Calculated properties

At the DD-PBE0 on HSE06 geometries level, the Ti_Si–V_Si pair in 4H-SiC (4H polytype, charge -2, spin 1, on the hexagonal site of Si and the quasi-cubic site of Si, about Cs symmetry, nucleus: Si with 4 C at 1.84 to 1.90 Å, 3.7 Å from the atom with the most spin, mean of 2 alike) (remark: the isotropic part lacks core polarization) shows a ²⁹Si Fermi contact term of 10.5 MHz and a ²⁹Si anisotropic hyperfine parameter b (with A∥ = a + 2b) of -0.43 MHz.
According to PBEsol on HSE06 geometries, the Au_Si–N_Si pair in diamond cubic Si (#227) (charge 0, spin 1, about C3v symmetry, nucleus: Si with 4 Si at 2.34 to 2.36 Å, 3.82 Å from the atom with the most spin, mean of 3 alike) (remark: the ground state is unsure; the isotropic part lacks core polarization) has a ²⁹Si Fermi contact term of 1.75 MHz and a ²⁹Si anisotropic hyperfine parameter b (with A∥ = a + 2b) of 0.41 MHz.
According to PBEsol on HSE06 geometries, the P_Si–P_Si pair in beta-Si₃N₄ (#176) (charge -1, spin 1/2, about C1 symmetry, nucleus: Si with 4 N at 1.72 to 1.74 Å, 2.59 Å from the atom with the most spin) (remark: this charge is never the stable one; the isotropic part lacks core polarization) has a ²⁹Si Fermi contact term of -15.1 MHz and a ²⁹Si anisotropic hyperfine parameter b (with A∥ = a + 2b) of -2.45 MHz.
At the hybrid DFT (HSE06) level, C on O's site next to Ge on Si's site in α-quartz SiO2 (P3221) (charge -1, spin 1/2, about C1 symmetry, nucleus: Si with 3 O at 1.63 to 1.65 Å and 1 C at 1.76 Å, 1.76 Å from the atom with the most spin) (remark: the isotropic part lacks core polarization) shows a ²⁹Si Fermi contact term of 45.3 MHz and a ²⁹Si anisotropic hyperfine parameter b (with A∥ = a + 2b) of -3.08 MHz.
At the hybrid DFT (HSE06) level, a V_N center in orthorhombic Si₂N₂O (#36) (charge -2, spin 1/2, about C1 symmetry, nucleus: Si with 1 O at 1.69 Å, 2 N at 1.77 to 1.80 Å and 1 Si at 2.37 Å, 2.37 Å from the atom with the most spin) (remark: the isotropic part lacks core polarization) shows a ²⁹Si Fermi contact term of -72.0 MHz and a ²⁹Si anisotropic hyperfine parameter b (with A∥ = a + 2b) of -13.4 MHz.